optB88-vdW//rev-vdW-DF2 gives an adlayer of CO on Si-terminated NbSi2(10-12) (1.53 nm² cell) (remark: not checked against measurements) a ΔE_ads per adsorbate (mean, 9.8 nm^-2, negative = exothermic) of -0.92 eV and a ΔE_ads per adsorbate (mean, 11.7 nm^-2, negative = exothermic) of -0.79 eV.

r2SCAN+rVV10//rev-vdW-DF2 gives atomic zinc adsorbed as a layer on Co(0001) (0.85 nm² of surface per periodic cell) (remark: not checked against measurements; its magnetic state may differ from rev-vdW-DF2's) a ΔE_ads per adsorbate (mean, 11.8 nm^-2, negative = exothermic) of -2.01 eV, a ΔE_ads per adsorbate (mean, 14.1 nm^-2, negative = exothermic) of -2.04 eV, a ΔE_ads per adsorbate (mean, 16.5 nm^-2, negative = exothermic) of -2.09 eV and a ΔE_ads per adsorbate (mean, 18.8 nm^-2, negative = exothermic) of -2.18 eV.

r2SCAN+rVV10//rev-vdW-DF2 predicts that a layer of surface-bound CH3 on (131)-oriented C54-TiSi2 with silicon–titanium termination (unit cell with a < b < c) (1.11 nm² of surface per periodic cell) (remark: not checked against measurements) has a ΔE_ads per adsorbate (mean, 0.9 nm^-2, negative = exothermic) of -2.25 eV, a ΔE_ads per adsorbate (mean, 2.7 nm^-2, negative = exothermic) of -2.21 eV, a ΔE_ads per adsorbate (mean, 5.4 nm^-2, negative = exothermic) of -2.18 eV, a ΔE_ads per adsorbate (mean, 7.2 nm^-2, negative = exothermic) of -2.07 eV, a ΔE_ads per adsorbate (mean, 8.1 nm^-2, negative = exothermic) of -1.99 eV and a ΔE_ads per adsorbate (mean, 9.0 nm^-2, negative = exothermic) of -1.90 eV.

optB88-vdW//rev-vdW-DF2 gives Si-terminated hexagonal MoSi2(10-11) with an adsorbed layer of CO (1.07 nm² of surface per periodic cell) (remark: not checked against measurements; the surface itself rearranges) a ΔE_ads per adsorbate (mean, 11.2 nm^-2, negative = exothermic) of -0.67 eV.

optB88-vdW//rev-vdW-DF2 predicts that ethylbenzene-covered Mo(110) (1.75 nm² cell, PhEt: ethylbenzene) (remark: not checked against measurements; at best metastable in rev-vdW-DF2; a forced packing, past saturation) has a ΔE_ads per adsorbate (mean, 3.4 nm^-2, negative = exothermic) of -1.31 eV.

optB88-vdW//rev-vdW-DF2 gives an adsorption layer of CO on the molybdenum/nitrogen-terminated (001) facet of beta-phase Mo2N (1.08 nm² of surface per periodic cell) (remark: not checked against measurements) a ΔE_ads per adsorbate (mean, 0.9 nm^-2, negative = exothermic) of -1.93 eV, a ΔE_ads per adsorbate (mean, 3.7 nm^-2, negative = exothermic) of -1.82 eV, a ΔE_ads per adsorbate (mean, 5.6 nm^-2, negative = exothermic) of -1.64 eV, a ΔE_ads per adsorbate (mean, 9.3 nm^-2, negative = exothermic) of -1.61 eV, a ΔE_ads per adsorbate (mean, 11.1 nm^-2, negative = exothermic) of -1.54 eV and a ΔE_ads per adsorbate (mean, 12.0 nm^-2, negative = exothermic) of -1.41 eV.

optB88-vdW//rev-vdW-DF2 predicts that an adlayer of COD on Ir(111) (1.61 nm² cell, cod: 1,5-cyclooctadiene) (remark: not checked against measurements; a forced packing, past saturation) has a ΔE_ads per adsorbate (mean, 3.7 nm^-2, negative = exothermic) of -1.33 eV, a ΔE_ads per adsorbate (mean, 4.3 nm^-2, negative = exothermic) of -0.53 eV and a ΔE_ads per adsorbate (mean, 5.0 nm^-2, negative = exothermic) of 1.15 eV.

rev-vdW-DF2 gives ethylbenzene-covered Ru(10-15) (1.69 nm² cell, PhEt: ethylbenzene) (remark: not checked against measurements) a ΔE_ads per adsorbate (mean, 0.6 nm^-2, negative = exothermic) of -2.76 eV, a ΔE_ads per adsorbate (mean, 1.2 nm^-2, negative = exothermic) of -2.55 eV, a ΔE_ads per adsorbate (mean, 1.8 nm^-2, negative = exothermic) of -2.55 eV and a ΔE_ads per adsorbate (mean, 2.4 nm^-2, negative = exothermic) of -2.47 eV.

optB88-vdW//rev-vdW-DF2 predicts that CO adsorbed on Ni-terminated δ-Ni2Si(100) (axes b < a < c) (1.05 nm² of surface per periodic cell) (remark: not checked against measurements) has a ΔE_ads per adsorbate (mean, 1.0 nm^-2, negative = exothermic) of -1.78 eV, a ΔE_ads per adsorbate (mean, 3.8 nm^-2, negative = exothermic) of -1.83 eV, a ΔE_ads per adsorbate (mean, 5.7 nm^-2, negative = exothermic) of -1.71 eV, a ΔE_ads per adsorbate (mean, 7.6 nm^-2, negative = exothermic) of -1.65 eV, a ΔE_ads per adsorbate (mean, 8.6 nm^-2, negative = exothermic) of -1.49 eV and a ΔE_ads per adsorbate (mean, 9.6 nm^-2, negative = exothermic) of -1.36 eV.

RPBE//rev-vdW-DF2 predicts that Rh(211) slab with a CO adsorbate layer (1.07 nm² of surface per periodic cell) has a ΔE_ads per adsorbate (mean, 0.9 nm^-2, negative = exothermic) of -1.75 eV, a ΔE_ads per adsorbate (mean, 5.6 nm^-2, negative = exothermic) of -1.68 eV, a ΔE_ads per adsorbate (mean, 7.5 nm^-2, negative = exothermic) of -1.60 eV, a ΔE_ads per adsorbate (mean, 9.4 nm^-2, negative = exothermic) of -1.49 eV, a ΔE_ads per adsorbate (mean, 11.2 nm^-2, negative = exothermic) of -1.34 eV and a ΔE_ads per adsorbate (mean, 13.1 nm^-2, negative = exothermic) of -1.12 eV.

r2SCAN+rVV10//rev-vdW-DF2 predicts that Cu(111) slab with a NH3 adsorbate layer (0.9 nm² of surface per periodic cell) (remark: at best metastable in rev-vdW-DF2) has a ΔE_ads per adsorbate (mean, 5.5 nm^-2, negative = exothermic) of -0.48 eV.

RPBE//rev-vdW-DF2 predicts that an adlayer of CH3 on Al/Ni-terminated NiAl(110) (0.94 nm² cell) (remark: not checked against measurements; lies above a mixture of thinner and denser layers in rev-vdW-DF2) has a ΔE_ads per adsorbate (mean, 3.2 nm^-2, negative = exothermic) of -1.14 eV, a ΔE_ads per adsorbate (mean, 5.3 nm^-2, negative = exothermic) of -1.14 eV and a ΔE_ads per adsorbate (mean, 6.4 nm^-2, negative = exothermic) of -1.15 eV.